Computed values

With MACE-MPA-0 (machine-learned potential), we obtain for NaLiCu2O4 in P-1 (remark: without LO-TO splitting) a highest optical phonon frequency at Γ of 625 cm-1.

Calculations on GaAlO3 in R3m with PBEsol yield a frequency of the lowest Γ-point optical mode (negative values denote imaginary frequencies) of 176.0 cm-1, a ⟨ε∞⟩ of 3.813, a polarization-averaged long-wavelength refractive index of 1.953 and a birefringence (ne − no) of -0.096.

Calculations on rhombohedral BiRuFe2O6 in No. 146 (at 5 GPa) with PBEsol (remark: not the ground state) yield a volume per atom of 10.6 Å³ per atom.

Calculations on tetragonal CaCu2O2 in No. 141 (+1.5% shear strain between [110] and [001]) with PBE+D3 yield a strain energy of 0.292 meV/atom and a τ_shear of 0.438 GPa.

Calculations on cubic Fe7Co in No. 229 (-3% uniaxial strain along [110], other dimensions held) with PBE (remark: doubtful) yield a strain energy of 11.14 meV/atom.

With PBEsol, we obtain for TaWAl6 in P-6m2 a volume per atom of 15.4 Å³ per atom.

With LDA, we obtain for tetragonal InAlO3 in No. 140 a computed bandgap of 0.90 eV.

Calculations on tetragonal NbAg in No. 123 with PET-OMAD-S (machine-learned potential) yield a total energy with respect to the Pmma structure of -56.22 meV/atom.